The CTB on (111) in InAs (F4̄3m) (a rotation twin, repeated every 36 Å) was studied in HSE06 on r2SCAN geometries (remark: not checked against measurements; a shift away from the gap comes only from the repetition), where its computed BGN equals -0.011 eV, its ΔE_VBM (E_VBM minus that of the perfect crystal) equals -0.002 eV and its CBM shift relative to the perfect crystal equals 0.009 eV.

Within TASK on r2SCAN geometries, the CTB on (111) in SiC (F4̄3m) (a rotation twin, under 2% compressive biaxial strain in the plane, repeated every 36 Å) (remark: not checked against measurements; a shift away from the gap comes only from the repetition; not converged with the faults' spacing) is found to have a computed BGN of -0.058 eV, a ΔE_VBM (E_VBM minus that of the perfect crystal) of 0.017 eV and a CBM shift relative to the perfect crystal of 0.076 eV.

The intrinsic-type stacking fault on the (111) plane of InP (F4̄3m) (under 2% compressive biaxial strain in the plane, repeated every 48 Å) was studied in r2SCAN meta-GGA (remark: not checked against measurements; a shift away from the gap comes only from the repetition), where its computed BGN equals -0.003 eV, its ΔE_VBM (E_VBM minus that of the perfect crystal) equals 0.008 eV and its CBM shift relative to the perfect crystal equals 0.010 eV.

Within HSE06 on r2SCAN geometries, the (110) antiphase boundary in GaP (F4̄3m) (after sliding sideways from the ideal structure, under 3% compressive strain along the plane's normal, counting the work against that constant stress, repeated every 28 Å) (remark: not checked against measurements) is found to have a computed BGN of 0.489 eV, a ΔE_VBM (E_VBM minus that of the perfect crystal) of 0.363 eV, a CBM shift relative to the perfect crystal of -0.126 eV and a computed reference band gap, defect-free bulk of 1.982 eV.

Within r2SCAN meta-GGA, the CTB on (111) in Si (Fd3̄m) (under 3% compressive strain along the plane's normal, counting the work against that constant stress, repeated every 34 Å) (remark: not checked against measurements; a shift away from the gap comes only from the repetition) is found to have a computed BGN of -0.005 eV, a ΔE_VBM (E_VBM minus that of the perfect crystal) of -0.007 eV and a CBM shift relative to the perfect crystal of -0.003 eV.

The (0001) lamella of four cubic-stacked layers in BeO (P6₃mc) (both faces together, repeated every 52 Å) was studied in TASK on r2SCAN geometries (remark: not checked against measurements), where its computed BGN equals 0.609 eV, its ΔE_VBM (E_VBM minus that of the perfect crystal) equals 0.117 eV and its CBM shift relative to the perfect crystal equals -0.491 eV.

Within HSE06 on r2SCAN geometries, the (110) antiphase boundary in ZnSe (F4̄3m) (after sliding sideways from the ideal structure, under 3% tensile strain along the plane's normal, counting the work against that constant stress, repeated every 31 Å) (remark: not checked against measurements) is found to have a computed BGN of 1.114 eV, a ΔE_VBM (E_VBM minus that of the perfect crystal) of 0.753 eV, a CBM shift relative to the perfect crystal of -0.360 eV and a computed reference band gap, defect-free bulk of 2.212 eV.

Within TASK on r2SCAN geometries, the (110) antiphase boundary in BAs (F4̄3m) (after sliding sideways from the ideal structure, under 3% tensile strain along the plane's normal, counting the work against that constant stress, repeated every 32 Å) (remark: not checked against measurements) is found to have a computed BGN of 0.096 eV, a ΔE_VBM (E_VBM minus that of the perfect crystal) of 0.021 eV and a CBM shift relative to the perfect crystal of -0.075 eV.

Within r2SCAN meta-GGA, the intrinsic I_1 fault on the (0001) plane in GaN (P6₃mc) (under 3% tensile strain along the plane's normal, counting the work against that constant stress, repeated every 51 Å) (remark: not checked against measurements) is found to have a computed BGN of 0.017 eV, a ΔE_VBM (E_VBM minus that of the perfect crystal) of 0.007 eV and a CBM shift relative to the perfect crystal of -0.009 eV.

Within TASK on r2SCAN geometries, the (101̄0) inversion domain boundary with the IDB* structure in BN (P6₃mc) (repeated every 31 Å) (remark: not checked against measurements) is found to have a computed BGN of 0.003 eV, a ΔE_VBM (E_VBM minus that of the perfect crystal) of 0.000 eV and a CBM shift relative to the perfect crystal of -0.003 eV.